- calcium metavanadate (P3̄, trigonal): r²SCAN net moment 0.00 μB per atom
- nitrogen(III) fluoride (310) surface (P2₁3, cubic): r2SCAN+rVV10 surface energy 0.09 J/m²